According to r2SCAN+rVV10, PbTb2I2 (P-3m1) has a volume of 36 Å³ per atom.

At the r²SCAN level, La4Zn3O9 (P21/c) shows a density of 5.88 g/cm³, an energy above competing phases of 59 meV/atom and a cohesive energy of 5.71 eV/atom.

At the r2SCAN+rVV10 level, As4S4(10-1) (C2/c) shows a surface energy of 0.2 J/m².

According to GLLB-SC, CsHf2(PO4)3 (R-3c) has a calculated excess of the least direct gap over the band gap in GLLB-SC of 0.00 eV.

According to r2SCAN+U, 6H-SrMnO3 has a formation energy of -2.5 eV per atom.

According to r²SCAN, the (010) surface of Ca2MgWO6 (P21/c) has an ionization energy of 6.6 eV.

At the r²SCAN level, LaMg4Sn2 (P42/mnm) shows a bulk modulus of 51 GPa.

At the r2SCAN+rVV10 level, Ba2Bi2O5 (P21/c) shows a calculated least direct gap of 2.33 eV.